Simulation summary

DD-r2SCAN run on zinc-blende SiGe, antimony dopant on a silicon site neighboring a silicon vacancy defect, an ordered alloy, net spin 0 μB at charge +1 and 1 μB at charge 0 (remark: the same atoms are lower as another defect; the spin is unsure; such values missed their lab check) finished: emission linewidth at 0 K for electron capture by the +1 charge state = 0.09 eV, emission FWHM at 0 K for hole capture in charge state 0 = 0.07 eV
HSE run on diamond cubic Si, platinum at a substitutional site neighboring selenium at a substitutional site, net spin 1 μB at charge +1 and 2 μB at charge 0 (remark: the spin is unsure; such values missed their lab check) finished: emission linewidth at 0 K for electron capture by the +1 charge state = 0.11 eV, emission FWHM at 0 K for hole capture in charge state 0 = 0.12 eV
DD-r2SCAN run on cubic diamond (C), carbon interstitial, net spin 1 μB at charge -1 and 0 μB at charge -2, in a metastable form at charge -1 (remark: such values missed their lab check) finished: emission linewidth at 0 K for electron capture by the -1 charge state = 0.19 eV, emission FWHM at 0 K for hole capture in charge state -2 = 0.20 eV
HSE run on beta-Ga2O3 [C2/m], Zr on Ga's site next to a vacancy of O, on the Ga site with 6 O neighbours at a mean 2.00 Å and the O site with 4 Ga neighbours at a mean 2.01 Å, net spin 1 μB at charge +2 and 0 μB at charge +1, in a metastable form at charge +2 and +1 (remark: one charge is never the lowest (negative U); the pair isn't bound at some charges; the host also self-traps holes; such values missed their lab check) finished: emission FWHM at 0 K for hole capture in charge state +1 = 0.50 eV
HSE run on 4H-SiC, vanadium dopant on a silicon site neighboring a carbon vacancy defect, on the hexagonal site of C and the hexagonal site of Si, net spin 1 μB at charge 0 and 0 μB at charge -1 (remark: the spin is unsure; a lower electronic state was found; such values missed their lab check) finished: emission linewidth at 0 K for electron capture by the 0 charge state = 0.44 eV
r²SCAN run on rutile (TiO₂), cobalt dopant on a titanium site, net spin 4 μB at charge -1 and 3 μB at charge -2 (remark: the spin is unsure; a lower electronic state was found; depends on the cell's size; such values missed their lab check) finished: emission linewidth at 0 K for electron capture by the -1 charge state = 0.47 eV
HISS run on sapphire (Al₂O₃), silicon dopant on an aluminum site neighboring an interstitial hydrogen atom, net spin 1 μB at charge +1 and 0 μB at charge 0, in a metastable form at charge +1 (remark: one charge is never the lowest (negative U); such values missed their lab check) finished: emission linewidth at 0 K for electron capture by the +1 charge state = 1.09 eV, emission FWHM at 0 K for hole capture in charge state 0 = 0.91 eV
DD-r2SCAN run on zircon-type ZrSiO₄, oxygen vacancy defect, net spin 1 μB at charge +1 and 0 μB at charge 0 (remark: one charge is never the lowest (negative U); such values missed their lab check) finished: emission linewidth at 0 K for electron capture by the +1 charge state = 0.61 eV, emission FWHM at 0 K for hole capture in charge state 0 = 0.63 eV